fluorinated monoclinic-phase ZrO2(-111) in a rearranged configuration with surface fluorine, at an adsorbed HF loading of 4.5/nm², removal of one surface atom as H2O(g), surface area of 1.33 nm² per cell by RPBE//r2SCAN+rVV10 (remark: not checked against measurements; a rebuilt layer, which a real surface needn't reach; an upper bound) → energy required for removal at the least strongly held site found, any ligands being taken from the surface 0.38 eV
(100)-oriented β-ZrF4 surface, reaction Zr(PMe3)* + 4 F* → Zr vacancy + ZrF4(PMe3)(g) at a top Zr atom (originally bonded to 6 F), surface area of 1.54 nm² per cell by HSE06-D3(BJ)//r2SCAN+rVV10 (remark: not checked against measurements) → energy required for desorption of the etch product 3.90 eV
gas-phase ligand exchange Ni(CH2CHCH2)Cp + AlI3 → NiCpI + Al(CH2CHCH2)I2 by collision-limit rate theory on ωB97M-V//ωB97X-D3(BJ) (remark: not checked against measurements; no saddle was found, and the real rate may be far lower; needs a change of spin, so may be far slower) → log10 of an upper bound on the reaction probability per collision (100 °C, triplet path, high-pressure limit) -2.2, log10 of an upper bound on the reaction probability per collision (200 °C, triplet path, high-pressure limit) -1.4, log10 of an upper bound on the reaction probability per collision (300 °C, triplet path, high-pressure limit) -1.0, log10 of an upper bound on the reaction probability per collision (400 °C, triplet path, high-pressure limit) -0.7
a-InGaZnO4 obtained at a quenching rate of 270 K ps⁻¹, O atom (bonded to 1 In, 1 Ga and 2 Zn; 3.97 Å from the defect) at an O vacancy holding one H (charge -1; as H on metal; the missing O was bonded to 1 In, 1 Ga and 2 Zn; nearest metals Zn at 1.7 Å, Zn at 1.8 Å, Ga at 1.8 Å, In at 2.6 Å and Zn at 3.3 Å) by r2SCAN (remark: not checked against measurements; a learned potential made the glass; it may ionize in a larger cell; metals trap two of the electrons, and in HSE06 such forms are almost never as stable as charge +1; without the cell's charged background, about 0.2 eV higher per unit of positive charge; with the core hole its sign may differ) → O 1s XPS binding energy shift (initial-state approximation) referenced to the mean of all O sites in the defect-free film 0.04 eV, change in the atom's initial-state O 1s binding energy on introducing the defect 0.15 eV